{"formula": "Ta2V3Ga", "sg": "R-3m", "xc": "r²SCAN", "electronic density of states at the Fermi level N(EF) [per eV per atom]": 0.99}
{"formula": "monoclinic MgPu2Br6", "sg": "C2/m", "xc": "HSE06", "calculated direct gap Eg^dir [eV]": 1.25}
{"formula": "monoclinic TlSr2RuO6", "sg": "C2/m", "xc": "HSE06", "calculated direct gap Eg^dir [eV]": 1.91}
{"formula": "tetragonal Y3Ir2Ga", "sg": "P4/mmm", "case": "193Ir Mössbauer spectrum", "xc": "r²SCAN", "δIS (Ir, rel. to Ir metal) [mm/s]": 1.43}
{"formula": "orthorhombic CsAuPuSe3", "sg": "Cmcm", "xc": "r²SCAN+rVV10", "energy separation to the next valence band of the same spin [eV]": 0.13}
{"formula": "monoclinic KCuHfTeSe2", "sg": "P2_1/m", "xc": "r²SCAN+rVV10", "Cu 3d projected DOS at the Fermi level (states/eV per Cu atom)": 0.047, "Hf 5d projected DOS at the Fermi level (states/eV per Hf atom)": 0.20, "Te 5s projected DOS at the Fermi level (states/eV per Te atom)": 0.00, "Te 5p projected DOS at the Fermi level (states/eV per Te atom)": 0.12, "Se 4p projected DOS at the Fermi level (states/eV per Se atom)": 0.014}
{"formula": "Hf6RhZn5", "sg": "Immm", "xc": "r²SCAN", "interband imaginary permittivity ε″ at 3 eV": 13, "interband imaginary permittivity ε″ at 5 eV": 9.7}
{"formula": "triclinic Pd3Cu2Au6", "sg": "P-1", "xc": "r²SCAN", "average Bader volume per Pd atom [Å³]": 15.4, "average Bader volume per Cu atom [Å³]": 11.5, "average Bader volume per Au atom [Å³]": 17.4}
{"formula": "tetragonal La4ZnGa3", "sg": "I4/mmm", "xc": "r²SCAN", "La 5d projected DOS at the Fermi level (states/eV per La atom)": 1.09, "La 4f projected DOS at the Fermi level (states/eV per La atom)": 0.11, "Zn 3d projected DOS at the Fermi level (states/eV per Zn atom)": 0.014, "Ga 4s projected DOS at the Fermi level (states/eV per Ga atom)": 0.036, "Ga 4p projected DOS at the Fermi level (states/eV per Ga atom)": 0.49}
{"formula": "trigonal InNpSnCl6", "sg": "P-31c", "xc": "r²SCAN+U", "volume per atom [Å³ per atom]": 34.2}
{"formula": "rhombohedral AgZn2Al2", "sg": "R-3m", "xc": "r²SCAN", "zz component of the Ag electric-field-gradient tensor in its principal axis system [×10²¹ V/m²]": 3.22, "EFG asymmetry parameter η at the Ag site": 0.00, "zz component of the Zn electric-field-gradient tensor in its principal axis system [×10²¹ V/m²]": -2.51, "EFG asymmetry parameter η at the Zn site": 0.00, "absolute value of the nuclear quadrupole coupling constant of zinc [MHz]": 7.42, "highest pure quadrupole resonance frequency of zinc [MHz]": 2.23}
{"formula": "monoclinic ScVTe2O8", "sg": "P2_1/c", "xc": "r²SCAN+rVV10 shifted to the HSE06 gap", "long-wavelength index of refraction": 2.13, "electronic part of the relative permittivity (εel)": 4.54, "n at 589 nm": 2.20, "optical anisotropy Δn in the long-wavelength limit": 0.115, "birefringence Δn at 589 nm": 0.129, "νd": 23}
{"formula": "tetragonal IrCuSn4", "sg": "I4_1/amd", "xc": "r²SCAN", "worst-axis ρ0λ [×10⁻¹⁶ Ω m²]": 18.7}
{"formula": "orthorhombic SrCaZnSi3", "sg": "Fmmm", "xc": "r²SCAN", "mean Bader charge on strontium atoms [e]": 1.33, "mean Bader charge on calcium atoms [e]": 1.39, "mean Bader charge on zinc atoms [e]": -0.36, "mean Bader charge on silicon atoms [e]": -0.78}
{"formula": "orthorhombic BaCu2Ge3O9·H2O", "sg": "Cmcm", "xc": "r²SCAN+U", "magnetic moment [μ_B/atom]": 0.11}
{"formula": "tetragonal VMn4Al3", "sg": "P4/mmm", "xc": "r²SCAN", "formation energy from the elements [eV/atom]": -0.29}
{"formula": "Y8CuAg2", "sg": "C2/m", "xc": "r²SCAN", "average Bader volume per Y atom [Å³]": 22.9, "average Bader volume per Cu atom [Å³]": 38.4, "average Bader volume per Ag atom [Å³]": 40.6}
{"formula": "rhombohedral Cs2SnNb6Cl18", "sg": "R-3", "xc": "r²SCAN+rVV10", "average Bader volume per Cs atom [Å³]": 34.9, "average Bader volume per Sn atom [Å³]": 22.0, "average Bader volume per Nb atom [Å³]": 13.8, "average Bader volume per Cl atom [Å³]": 27.4}
{"formula": "monoclinic TiNi6Zn5", "sg": "P2/m", "xc": "r²SCAN", "interband imaginary permittivity ε″ at 0.5 eV": 68, "interband imaginary permittivity ε″ at 0.75 eV": 47, "interband imaginary permittivity ε″ at 1 eV": 39, "interband imaginary permittivity ε″ at 1.25 eV": 33, "interband imaginary permittivity ε″ at 1.5 eV": 29, "interband imaginary permittivity ε″ at 2 eV": 26}
{"formula": "orthorhombic RuOF2", "sg": "Immm", "case": "99Ru Mössbauer spectrum", "xc": "r²SCAN+rVV10", "δIS (Ru, rel. to Ru metal) [mm/s]": -0.38, "Mössbauer quadrupole coupling of ruthenium [mm/s]": -0.85, "zz component of the Ru electric-field-gradient tensor in its principal axis system [×10²¹ V/m²]": -10.9, "EFG asymmetry parameter η at the Ru site": 0.20}
{"formula": "orthorhombic Y3RhPt2Ga2Sn", "sg": "Amm2", "xc": "r²SCAN", "formation energy from the elements [eV/atom]": -1.10}
{"formula": "tetragonal TiRu5Ga4", "sg": "P4/mmm", "xc": "r²SCAN", "G [GPa]": 107, "Young's modulus (Y) [GPa]": 277, "Poisson ratio (ν)": 0.30, "density [g/cm3]": 10.1, "bulk modulus (K) [GPa]": 226, "universal anisotropic index": 0.04}
{"formula": "orthorhombic KLaSiO4", "sg": "Pnma", "xc": "r²SCAN", "volume per atom [Å³ per atom]": 13.9}
{"formula": "tetragonal RbAl(NH2)4", "sg": "P4/n", "xc": "r²SCAN+rVV10", "zz component of the Rb electric-field-gradient tensor in its principal axis system [×10²¹ V/m²]": 2.01, "EFG asymmetry parameter η at the Rb site": 0.00, "absolute value of the nuclear quadrupole coupling constant of rubidium [MHz]": 6.48, "highest pure quadrupole resonance frequency of rubidium [MHz]": 3.24, "zz component of the Al electric-field-gradient tensor in its principal axis system [×10²¹ V/m²]": -0.77, "EFG asymmetry parameter η at the Al site": 0.00}